Calculated properties

Silver diffusion via vacancies in Hf [P6₃/mmc] (on the Hf sublattice, in a pair with one Hf vacancy) was studied in r2SCAN meta-GGA, where its magnetic moment of the silver atom in the minimum-energy configuration equals 0.01 μB, its defect relaxation volume in the ground state equals -13.7 Å^3 and its closest Ag-Hf contact in the lowest-energy structure equals 3.06 Å.